First-principles data

PBEsol ΔSCF on r2SCAN geometries run on diamond cubic Si, B-Ni pair (B_Si–Niᵢ), charge -1, atom: Ni with 1 B at 2.02 Å and 6 Si at 2.37 to 2.48 Å, part of the defect (remark: such values missed their lab check, which had only other elements; one k-point can split like atoms by about 0.3 eV) finished: Ni 2p core-level shift with respect to the nickel interstitial in the 0 charge state = -0.47 eV